Crystal  Space group  Theory  Density of states at the Fermi level [per eV per atom]
GaNi7Ca2P3  I-4m2, No. 119  r²SCAN  0.47